DFT results

La₅Ge₃S (P6₃/mcm, no. 193) was studied in r²SCAN, where its site moments (Ge) equals -0.04 μB. CsReF₆ (R3̄, no. 148) was studied in r²SCAN, where its site moments (Re) equals 0.91 μB. Tl₂Pu₂Br₇ (Cmmm, no. 65) was studied in r2SCAN+U, where its site moments (Pu) equals 5.25 μB. K₂AgPbF₈ (P1̄, no. 2) was studied in r²SCAN, where its site moments (Ag) equals 0.53 μB. Within r²SCAN, BaMn₃Ge₂ (P6₃/mmc, no. 194) is found to have a site moments (Ge) of -0.10 μB. Within r²SCAN, LaV₂Si₂C (P4/mmm, no. 123) is found to have a site moments (V) of 0.68 μB, a site moments (Si) of -0.03 μB and a site moments (C) of -0.12 μB. YSc2In (P4/mmm) was studied in r²SCAN, where its site moments (Y) equals 0.30 μB, its site moments (Sc) equals 0.53 μB and its site moments (In) equals -0.08 μB. Within r²SCAN, ZrCoRu₂C (P4/mmm, no. 123) is found to have a site moments (Zr) of -0.11 μB, a site moments (Co) of 1.10 μB and a site moments (Ru) of 0.15 μB. CoCrGeO₆ (P4₂nm, no. 102) was studied in r2SCAN+U, where its site moments (Co) equals -0.15 μB and its site moments (Cr) equals 1.50 μB. Within r²SCAN, MnNiZn (Imm2, no. 44) is found to have a site moments (Mn) of 3.72 μB, a site moments (Ni) of 0.63 μB and a site moments (Zn) of -0.03 μB. Fe₅As₄ (I4/m, no. 87) was studied in r²SCAN, where its site moments (As) equals -0.06 μB. TaNb₂Se₂S₄ (P3m1, no. 156) was studied in r2SCAN+rVV10, where its site moments (Ta) equals 0.36 μB.